## lead orthogermanate (space group P42/mbc, #135)
DFT (r2SCAN) results
ρ: 8.40 g/cm^3
energy above the convex hull of competing phases: 43 meV atom⁻¹
cohesive energy of the solid: 4.48 eV/atom

## WCo3Ni2 (space group P-62m, #189)
DFT (r2SCAN) results
ρ: 11.61 g/cm^3
energy above the convex hull of competing phases: 67 meV atom⁻¹
cohesive energy of the solid: 5.21 eV/atom
DOS at E_F: 0.41 per eV per atom

## NaCa3Hf4N8 (space group R-3m, #166)
DFT (r2SCAN) results
ρ: 7.77 g/cm^3
energy above the convex hull of competing phases: 65 meV atom⁻¹
cohesive energy of the solid: 6.06 eV/atom
DOS at E_F: 0.30 per eV per atom

## HfMoSi (space group Pnma, #62)
DFT (r2SCAN) results
ρ: 10.18 g/cm^3
energy above the convex hull of competing phases: -63 meV atom⁻¹
cohesive energy of the solid: 6.29 eV/atom
DOS at E_F: 0.38 per eV per atom

## La2NiN (space group Cmcm, #63)
DFT (r2SCAN) results
ρ: 7.11 g/cm^3
energy above the convex hull of competing phases: 6 meV atom⁻¹
cohesive energy of the solid: 5.21 eV/atom
DOS at E_F: 0.50 per eV per atom

## KNb2PS2 (space group P63/mmc)
DFT (r2SCAN) results
ρ: 4.75 g/cm^3
energy above the convex hull of competing phases: 23 meV atom⁻¹
cohesive energy of the solid: 5.12 eV/atom
DOS at E_F: 0.20 per eV per atom

## Zr2CSb2 (space group P-3m1, #164)
DFT (r2SCAN) results
ρ: 6.59 g/cm^3
energy above the convex hull of competing phases: 102 meV atom⁻¹
cohesive energy of the solid: 5.50 eV/atom
DOS at E_F: 0.29 per eV per atom

## ZrWTeO8 (space group C2, #5)
DFT (r2SCAN) results
ρ: 6.08 g/cm^3
energy above the convex hull of competing phases: 39 meV atom⁻¹
cohesive energy of the solid: 5.70 eV/atom